Formula; Symmetry; Case; Method; Calculated band gap [eV]; experimental value
15R-ZnS; R3m, rhombohedral; +1.5% strain along [0001], no Poisson relaxation; PBEsol; 2.03; unstrained ZnS (phase not stated): band gap = 3.7 eV (0 K)
Cs2PuO2Cl4; C2/m; -; HSE06; 2.83; -